{"compound": "aluminum nitride (AlN)", "system": "magnesium-on-aluminum substitution complexed with a silicon-on-aluminum substitution (Mg_Al–Si_Al), charge state 0", "method": "r2SCAN meta-GGA", "remark": "such values missed their lab check", "initial-state N 1s core-level binding energy shift relative to the pristine crystal for an atom 3.4 Å from the defect center (higher value of 2 inequivalent site types at that distance) [eV]": 0.04}
{"compound": "β-Si3N4", "system": "hafnium-on-silicon substitution complexed with a silicon-on-nitrogen antisite (Hf_Si–Si_N), charge state +3, at the N site coordinated by 3 Si at 1.73–1.74 Å", "method": "r2SCAN meta-GGA", "remark": "such values missed their lab check", "initial-state N 1s core-level binding energy shift relative to the pristine crystal for an atom 3.4 Å from the defect center (higher value of 2 inequivalent site types at that distance) [eV]": 1.76, "initial-state N 1s core-level binding energy shift relative to the pristine crystal for an atom 4.5 Å from the defect center [eV]": 3.14}
{"compound": "h-BN", "system": "beryllium-on-boron substitution complexed with a nitrogen-on-boron antisite (Be_B–N_B), -1 charge state, lattice parameters fixed at experimental values", "method": "r2SCAN meta-GGA", "remark": "such values missed their lab check", "initial-state N 1s core-level binding energy shift relative to the pristine crystal for an atom 0.8 Å from the defect center [eV]": -1.03, "initial-state N 1s core-level binding energy shift relative to the pristine crystal for an atom 1.3 Å from the defect center [eV]": 2.58, "initial-state N 1s core-level binding energy shift relative to the pristine crystal for an atom 1.9 Å from the defect center [eV]": 0.27, "initial-state N 1s core-level binding energy shift relative to the pristine crystal for an atom 2.0 Å from the defect center [eV]": -2.46, "initial-state N 1s core-level binding energy shift relative to the pristine crystal for an atom 2.6 Å from the defect center [eV]": 0.40, "initial-state N 1s core-level binding energy shift relative to the pristine crystal for an atom 2.7 Å from the defect center [eV]": -2.41}
{"compound": "gallium nitride (GaN)", "system": "aluminum-on-gallium substitution complexed with a zinc-on-gallium substitution (Al_Ga–Zn_Ga), charge state -1", "method": "r2SCAN meta-GGA", "remark": "such values missed their lab check", "initial-state N 1s core-level binding energy shift relative to the pristine crystal for an atom 1.1 Å from the defect center [eV]": -1.12, "initial-state N 1s core-level binding-energy shift relative to the perfect crystal, averaged over 2 atoms 2.5 Å from the defect center [eV]": -0.54, "initial-state N 1s core-level binding-energy shift relative to the perfect crystal, averaged over 2 atoms 2.6 Å from the defect center [eV]": -0.86, "initial-state N 1s core-level binding energy shift relative to the pristine crystal for an atom 3.3 Å from the defect center [eV]": -0.53, "initial-state N 1s core-level binding energy shift relative to the pristine crystal for an atom 3.4 Å from the defect center [eV]": -0.84}
{"compound": "Si2N2O", "space_group": "Cmc21", "system": "vacancy of O next to interstitial H, charge +1", "method": "r2SCAN meta-GGA", "remark": "such values missed their lab check; the H fills the vacancy", "average initial-state N 1s core-level shift (CLS, binding-energy scale) from pristine bulk for 4 atoms in the shell 2.7 Å from the defect center, lower in value of the shell's 2 environments [eV]": 1.04, "initial-state ΔE_B(N 1s) w.r.t. perfect crystal (avg. of 2 atoms at r = 2.7 Å from defect center, higher-valued of 2 site types at this r) [eV]": 1.12, "initial-state O 1s core-level binding-energy shift relative to the perfect crystal, averaged over 2 atoms 3.3 Å from the defect center [eV]": 0.66, "initial-state N 1s core-level binding-energy shift relative to the perfect crystal, averaged over 2 atoms 3.6 Å from the defect center [eV]": 0.62}